Calculated properties

Within PBE, MnNbS4 (Amm2) (+1.6% biaxial strain in the (100) plane) is found to have a net moment of 0.00 μB/atom.
Within RPBE, TiPtSi (F-43m) (+1% uniaxial strain along [001], other dimensions held) is found to have a calculated band gap of 0.84 eV.